Calculated properties

Compound, System, Method, Remark, Result
Ni substituting for Si at the asymmetric 104° grain boundary (2 -3 5)/(-1 0 -1) in MnP-type NiSi, "lowest arrangement found, 6.33 antisite atoms per nm²", r²SCAN, not checked against measurements; may depend on the cell's size, segregation energy from a substitutional site in bulk NiSi (negative if bound) (mean per antisite atom) -1.32 eV
Cl substituting for Si at the coincidence interface of Pnma NiSi(010) with two sheets of graphene, "substituting on the most compressed Si site, one solute atom per 1.13 nm², matched at 4:21 surface cells, rotated by 12.6°, graphene strained by 2.4% and 1%", r2SCAN+rVV10, "not checked against measurements; an idealized interface, with no sites tried inside the graphene", segregation energy from a substitutional site in bulk NiSi (negative if bound) -0.03 eV
Ni substituting for Si at the coincidence interface of Pnma NiSi(010) with Ta-terminated WC-type TaN(0001), "one antisite atom per 1.42 nm², matched at 5:19 surface cells, rotated by 7.4°, TaN strained by 3.5% and -3%", PBEsol, "not checked against measurements; an idealized interface, with no sites tried inside the TaN", segregation energy from a substitutional site in bulk NiSi (negative if bound) (most stable site) -1.77 eV